DFT results

amorphous Al2O3 surface with OH at an areal density of 7.2 nm⁻², Ru atom (in a molecule with no bond to the surface; bonded to 10 C) of intact adsorbed RuCp2, coverage 0.90 per nm² by r²SCAN ΔSCF on r²SCAN+rVV10 geometries (remark: not checked against measurements; one small patch, and a learned potential made the glass; the surface is metastable, as it has a lower form; less sure for a transition metal in a compound) → core-level Ru 3d5/2 binding-energy shift (relative to Ru bonded to 10 C in gaseous RuCp2) -0.52 eV, initial-state part of the Ru 3d5/2 shift (relative to Ru bonded to 10 C in gaseous RuCp2) 0.21 eV, final-state (screening) part of the Ru 3d5/2 shift (relative to Ru bonded to 10 C in gaseous RuCp2) -0.73 eV
pristine W(110), Ru atom (bonded to 8 C, and to W of the surface) of intact adsorbed RuCpEt(CO)2, coverage 0.88 per nm² by PBEsol ΔSCF on r²SCAN+rVV10 geometries (remark: not checked against measurements; less sure for a transition metal in a compound) → core-level Ru 3d5/2 binding-energy shift (relative to Ru bonded to 8 C in gaseous RuCpEt(CO)2, after adding the adsorbate-free surface's work function) -1.65 eV